Simulation summary

Calculations on the reaction Cu(dmap)2* + H* → Cu(dmap)* + Hdmap* on Al/Cu-terminated θ-CuAl2(101) (Hdmap: 1-dimethylamino-2-propanol, dmap: 1-dimethylamino-2-propoxide) with optB88-vdW//rev-vdW-DF2 (remark: the same calculation in rev-vdW-DF2 missed its lab check; a bond is so stretched that an adsorbate may be little more than its pieces; the barrier may be far too high, as the path may not begin at the reactant's lowest pose; only an estimate, as no saddle converged) yield an activation barrier with respect to the separately adsorbed reactants of 0.79 eV.

Calculations on a Zn atom (bonded to 4 O; 3.38 Å from the defect) at an O vacancy holding two H (charge +2; as one H on metal and a hydroxyl; the missing O was bonded to 4 Zn; nearest metals Zn at 1.8 Å, Zn at 1.9 Å, Zn at 2.1 Å, Zn at 2.4 Å and Zn at 3.4 Å) in gallium zinc oxide (amorphous, 1 Ga per 2 Zn) with r2SCAN (remark: such values missed their lab check; a learned potential made the glass; the sign means little, as η is near 1) yield a C_Q(⁶⁷Zn) of 15.5 MHz and an asymmetry parameter η of the electric field gradient tensor of 0.96.

With r2SCAN+rVV10//rev-vdW-DF2, we obtain for the surface reaction Co(CO)3(NO)(ads) → Co(CO)2(NO)(ads) + CO(ads) on Co/Si-terminated CoSi(100) with preadsorbed Si at a coverage of 13.7 nm⁻² (surface cell area 1.17 nm²) (remark: the same calculation in rev-vdW-DF2 missed its lab check on clean surfaces' barriers; the slab's lower magnetic state isn't used) a transition-state level on the energy profile, with the gas-phase reactant as zero of -1.44 eV.

Calculations on a Zn atom (bonded to 4 O and 1 H; to 5 O without the defect; 2.21 Å from the defect) at an O vacancy holding two H (charge +2; as one H on metal and a hydroxyl; the missing O was bonded to 2 In and 2 Zn; nearest metals Zn at 2.2 Å, In at 2.2 Å, Zn at 2.3 Å, In at 2.6 Å and In at 2.9 Å) in indium zinc oxide (amorphous, 2 In per 1 Zn) with r2SCAN (remark: not checked against measurements; a learned potential made the glass; includes a lasting rearrangement of the glass; without the cell's charged background, about 0.2 eV higher per unit of positive charge; with the core hole its sign may differ) yield an initial-state zinc 1s core-electron binding energy minus its mean value in the film without defects of 0.15 eV and an initial-state Zn 1s core-level binding energy shift relative to the same atom in the defect-free structure of 0.34 eV.

With optB88-vdW//rev-vdW-DF2, we obtain for the reaction Rh(MeCp)(chd)(g) + 3 N2H4(g) → Rh(s) + C6H6(g) + 6 HCN(g) + 15/2 H2(g) (chd: 1,3-cyclohexadiene) (remark: this method missed its lab check, putting depositions too far uphill) a ΔE_rxn (electronic) of 6.11 eV, a Gibbs free energy of reaction at 200 °C and 1 bar partial pressure of each gas of -2.94 eV, a Gibbs free energy of reaction at 300 °C and 1 bar partial pressure of each gas of -4.41 eV and a Gibbs free energy of reaction at 400 °C and 1 bar partial pressure of each gas of -5.89 eV.

With PW6B95-D3(BJ)//ωB97X-D3(BJ), we obtain for the product complex of the gas-phase protolysis Sc(Me-amd)Cp2 + HCOOH → Sc(HCOO)Cp2 + HMe-amd (singlet; HMe-amd: N,N'-dimethylacetamidine, Me-amd: N,N'-dimethylacetamidinate) (remark: not checked against measurements) an enthalpy relative to the separated reactants at 298 K of -117.1 kJ/mol.

Calculations on Al on Si's site next to B on Si's site in β-Si3N4 (space group P63/m) (charge -1, spin 1/2, about Cs symmetry, nucleus: Al with 4 N at 1.82 to 1.90 Å, part of the defect, 1.9 Å from the atom with the most spin) with PBEsol on HSE06 geometries yield a ²⁷Al nuclear quadrupole coupling constant (NQCC) of -4.76 MHz and a Voronoi spin population of the atom of 0.001 electrons.

Calculations on a Na dopant on a Hf site (Na_Hf) in hafnium diboride (space group P6/mmm, No. 191) (element-rich limits at μi = μi(pure element) or where a vacancy formation energy reaches zero, other compounds neglected) with optB86b-vdW on r2SCAN geometries (remark: not checked against measurements; may not be converged with the cell's size) yield a heat of solution of bulk sodium at the Hf-rich limit of 3.96 eV and a heat of solution of bulk sodium at the B-rich limit of 0.84 eV.

Calculations on interstitial H near the HfO2/In-terminated InP(001) interface (0.5 Å into the amorphous HfO2 from interface 2, the lower cation-terminated (001) face of InP against HfO2, bonded to 1 H at charge +1, bonded to 1 Hf + 1 In at charge -1, Fermi level at the VBM of InP, against H2 molecules) with HISS (remark: one site in one model; the defect moves or rebonds away from this site; not checked against measurements) yield a ΔHf (q = +1) of -1.82 eV.

With PBEsol ΔSCF on r2SCAN+rVV10 geometries, we obtain for an O atom (bonded to C, and to Al of the surface; accepting an H bond from O) of intact adsorbed acetic acid on hydroxylated α-Al2O3(1-102), with 4.1 terminal OH and 4.1 bridging OH per nm² (coverage 0.82 per nm²) (remark: a bond of the surface opens) a BE(O 1s) relative to E_vac of the surface prior to adsorption (single-line experimental calibration) of 536.50 eV and an O 1s core-level shift with respect to the substrate line of 0.63 eV.

With ωB97M-V/SMD//B3LYP-D4 with no outer waters, we obtain for aqueous [Ru(C10H12N2O8)(OH)]²⁻ (octahedral, doublet, ligand bound by 2 amine N and 3 carboxyl O; ligand, in any protonation state: ethylenediaminetetraacetate) a WBI_min(Ru–O_carboxyl) of 0.32, a largest Wiberg bond index between Ru and a carboxyl O of the ligand of 0.42, a minimum ligand amine N–Ru bond order (Wiberg) of 0.36, a maximum Ru–N_amine Wiberg bond order to the ligand of 0.38 and a Ru–hydroxido Wiberg BO of 0.62.

Calculations on the oxidative attack of aqueous H2O2 on the Si–C bond of the Si(OH)2F-CH3 cluster used to model a low-κ organosilicate (3 additional explicit water molecules, 1 M etchant, stepwise oxidation) with r2SCAN-D4/SMD//B3LYP-D4 (remark: this method missed its lab check; the change with temperature is unreliable) yield a per-bond log10 TST rate (rate in s⁻¹) for 1 M etchant at T = 80 °C of -4.2.

Calculations on an O atom (bonded to 3 Ga; 3.28 Å from the defect) at an O vacancy with one H 3.4 Å away (charge +1; as H on metal; the missing O was bonded to 1 In and 3 Ga; the metals nearest to the vacant site are Ga at 1.8 Å, Ga at 2.0 Å, Ga at 2.2 Å, In at 2.7 Å and Ga at 3.3 Å) in indium gallium oxide (amorphous, 1 In per 2 Ga) with r2SCAN (remark: not checked against measurements; a learned potential made the glass; without the cell's charged background, about 0.2 eV higher per unit of positive charge; with the core hole its sign may differ) yield an initial-state oxygen 1s core-electron binding energy minus its mean value in the film without defects of 0.24 eV and an initial-state O 1s core-level binding energy shift relative to the same atom in the defect-free structure of 0.03 eV.

With HISS + transition-state theory with a kT/h prefactor, we obtain for missing O atom near the interface of an Al2O3 film on Al0.25Ga0.75N(0001) (1.7 Å into the amorphous Al2O3 from interface 2, the N face, (000-1), of Al0.25Ga0.75N against Al2O3, total charge +1, reaction: H in the O vacancy → the vacancy + H on a nearby anion) (remark: one path at one site in one model; a higher saddle may be missing; not checked against measurements) a log10 of the ZPE-corrected forward rate constant in s⁻¹ at 125 °C of -29.5 and a log10 of the ZPE-corrected forward rate constant in s⁻¹ at 400 °C of -11.9.

Calculations on the recoil ejection of HfCl from the surface of monoclinic HfO2(-111) with a hydroxylated surface of 2.3 μ1-OH and 2.3 bridging OH per nm², onto which 0.8 HCl per nm² were added (simulated at 0 K in a 1.31 nm² cell, one trajectory: HfCl (6 Hf-O bonds to the surface, Hf 2.41 Å below the highest atom) kicked as a whole along the outward normal with 14.87 eV, the departing fragment being the kicked atoms plus any ligands held on them, less any that have broken away) with r2SCAN molecular dynamics (remark: may be off, as the trajectory didn't conserve energy well) yield a magnetization inside the outgoing fragment's atomic spheres at 14.8 fs of 0.00 Bohr magnetons, a magnetization inside the outgoing fragment's atomic spheres at 29.8 fs of 0.00 Bohr magnetons, a magnetization inside the outgoing fragment's atomic spheres at 47.8 fs of 0.00 Bohr magnetons, a magnetization inside the outgoing fragment's atomic spheres at 68.8 fs of 0.00 Bohr magnetons, a magnetization inside the outgoing fragment's atomic spheres at 94.3 fs of 0.00 Bohr magnetons and a magnetization inside the outgoing fragment's atomic spheres at 130.3 fs of 0.00 Bohr magnetons.

With r2SCAN, we obtain for an O atom (bonded to 2 In, 1 Ga and 1 Zn; 2.56 Å from the defect) at an O vacancy holding one H (charge +1; as H on metal; the missing O was bonded to 2 In and 1 Ga; nearest metals Ga at 1.8 Å, In at 2.1 Å, In at 2.6 Å, In at 3.2 Å and In at 3.7 Å) in a-InGaZnO (In:Ga:Zn = 3:1:1) (remark: such values missed their lab check; a learned potential made the glass) a ¹⁷O quadrupolar coupling constant C_Q of 2.35 MHz and an asymmetry parameter η of the electric field gradient tensor of 0.50.